Sc₂Al (space group I4/mmm) / r²SCAN / bare Drude plasma energy 3.47 eV / lowest principal unscreened plasma frequency 3.11 eV / lowest plasmon energy ħω_pl 13.66 eV / plasmonic FOM (−Re ε/Im ε) at 633 nm 0.55 / solar absorptance of an opaque sample 43 % / T_lum (film thickness 10 nm) 37 %